Calculated properties

- B-O5Ta2: r2SCAN+D3(BJ)-ATM calculated largest gap near EF 3.693 eV, calculated E_gap (HOMO-LUMO) 3.693 eV [measured: O5Ta2 (phase not stated): band gap = 4.0 eV]